Computed values

r2SCAN+rVV10 gives Li<sub>4</sub>GeTeSe<sub>3</sub> (Pmn2<sub>1</sub>) a bulk elastic modulus of 23 GPa.
r2SCAN+U gives LiMn<sub>2</sub>FeO<sub>6</sub> (C2/m) (remark: the magnetic order is undecided) an energy of the lowest non-ferromagnetic order relative to the ferromagnetic state of -42 meV per magnetic atom.
DFT (r2SCAN) gives cubic Rb2NaYH6 (110) (Fm-3m) a surface energy per unit area of 0.30 J/m^2.
hybrid DFT (HSE06) gives Pt<sub>2</sub>Sc<sub>2</sub>O<sub>7</sub> (Fd-3m) a calculated smallest direct band-gap energy E<sub>g</sub>,dir of 4.06 eV and a calculated E<sub>g</sub>^SOC of 3.49 eV.
r2SCAN+rVV10 gives PbZnF<sub>6</sub> (R-3) a magnetization M of 0.00 μB/atom.
RPBE gives the (151) face of MnPt<sub>4</sub> (Cmmm) a RPBE ΔE<sub>ads</sub>(*H) of -0.44 eV.
r2SCAN+rVV10 gives the (201) face of TiNb<sub>3</sub>S<sub>6</sub> (Pmma) a surface energy per unit area of 1.32 J/m^2.
hybrid DFT (HSE06) gives Ca<sub>3</sub>PbS<sub>4</sub> (C2/m) a calculated smallest direct band-gap energy E<sub>g</sub>,dir of 3.02 eV and a calculated E<sub>g</sub>^SOC of 2.85 eV.